Computed values

formula; symmetry; theory; remark; calculated direct band gap [eV]; measured
BaSrHf2O6; No. 225; HSE03; -; 4.932; -
Sn4GeS3Te2; No. 8; GGA-PBEsol; doubtful: the gap is so narrow that the bands may be crossed or inverted; 0.111; -
B2AsSb; No. 25; DFT-LDA; -; 0.833; -
InGaO3; No. 155; PBE0@PBE; -; 3.759; InGaO3 (β-Ga2O3 type, C2/m): band gap = 3.3 eV (approximate)